Calculations on Rb3Pb2CoF9 (space group P-3m1) with r2SCAN+U shifted to the HSE06 gap yield a long-wavelength index of refraction of 1.62, an ion-clamped dielectric constant of 2.61, a refractive index n (λ = 589 nm) of 1.64, an optical birefringence (λ → ∞) of 0.004, a birefringence value (Δn) at λ = 589 nm of 0.004 and an Abbe number Vd of 35.
With r2SCAN shifted to the HSE06 gap, we obtain for monoclinic ordered Rb0.5K0.5NO3 (space group #15) a long-wavelength index of refraction of 1.51, an ion-clamped dielectric constant of 2.27, a refractive index n (λ = 589 nm) of 1.52, an optical birefringence (λ → ∞) of 0.236, a birefringence value (Δn) at λ = 589 nm of 0.253 and an Abbe number Vd of 44.